Crystal; Symmetry; System; Method; Remark; Result
YFeC2; P4/nmm; on the lattice of LuFeC2; HSE06 hybrid DFT; -; magnetic moment 0.4 μB per atom
Ca2Zn2GeSn; P-6m2; -; PET-OMat-S (machine-learned potential); -; compression modulus 45 GPa
Ni2PdCoSi4; Pm; (001) plane strained biaxially by -3%; DFT (PBEsol); -; atomic volume 12 Å³/atom
Mg2KF5; Immm; -; HSE06 hybrid DFT; -; computed bandgap 8.9 eV
Mg2In3GaO8; R-3m; -; r2SCAN meta-GGA; -; directionally averaged hole effective mass (harmonic mean) 1.360 m0
CuAg9; P4/m; (100) plane strained biaxially by -3%; r2SCAN meta-GGA; -; "average DOS within approximately ±0.2 eV of the Fermi level 0.261 states/eV per atom; strain energy 11.50 meV per atom; avg. in-plane stress (+ = tension) -3.894 GPa"
PdCo2Fe; P4/mmm; -; r2SCAN meta-GGA; -; "average DOS within approximately ±0.2 eV of the Fermi level 0.737 states/eV per atom; average Fermi velocity 4.340 10⁵ m/s; spin polarization ratio near the Fermi energy -64.30 %; maximum local spin moment 3.050 μB"
TiNb4C4; I4/m; -; r2SCAN meta-GGA; -; average DOS within approximately ±0.2 eV of the Fermi level 0.449 states/eV per atom
Pb3PdBa; I4mm; -; DFT-LDA; -; atomic volume 28 Å³/atom
TiCaF6; Fm-3m; -; HSE06+BSE; -; "ground-state direct-exciton binding energy 4.035 eV; optical gap (lowest bright exciton) 4.141 eV; n(589 nm) with excitonic effects 1.544"
Sr4AuZn3; Pmm2; -3% biaxial strain in the (001) plane; PET-MAD-S 1.6 (machine-learned potential); -; "strain energy 3.302 meV per atom; avg. in-plane stress (+ = tension) -0.757 GPa"
SnGa4Ca5; P4/mmm; -; DFT (PBEsol); -; formation energy per atom -0.5 eV per atom
V2NbCu3; P4/mmm; on the lattice of V2NbIr3; DFT (PBEsol); -; "mean nearest-neighbour (NN) spacing 2.654 Å; average nearest-neighbor distance at the 12-coordinate Cu site 2.716 Å"
PtSnSr2O6; Fm-3m; -; r2SCAN meta-GGA; -; atomic volume 13 Å³/atom
AlIn2PAs2; P3m1; at 3 gigapascals; MS1; -; atomic volume 25 Å³/atom
Ti2TaSiC4; P3m1; (10-10) plane strained biaxially by -3%; HSE06 hybrid DFT; -; atomic volume 12 Å³/atom
ordered LiSn0.5Ge0.5Te2; Cm; -; r2SCAN meta-GGA; doubtful: it relaxed to a cell whose proportions differ from the given one's by over 8%; formation energy per atom -0.5 eV per atom
Sn2TaTi3; P-3m1; -; PET-OMAD-S (machine-learned potential); -; atomic volume 18 Å³/atom
PdRuHf2P2; Cm; -; MACE-MPA-0 (machine-learned potential); -; atomic volume 18 Å³/atom
C4H5NO4S; P-1; under biaxial strain of +4.5% in the (001) plane, other dimensions fixed; r2SCAN+rVV10; -; computed direct gap E_g,dir 4.076 eV
Kr; Fm-3m; at 6 gigapascals; DFT-LDA; -; atomic volume 28 Å³/atom
Ni3Co7Fe2; Cm; -; BEEF-vdW; -; computed bandgap 0.0 eV
Cu3Pd2Co2; Imm2; under uniaxial strain of +1% in the [100] direction; EAM (force field); -; atomic volume 13 Å³/atom
Cd2STe; R3m; -; PET-OMAD-S (machine-learned potential); -; lowest ω_opt(Γ) (< 0 if imaginary) 29.25 1/cm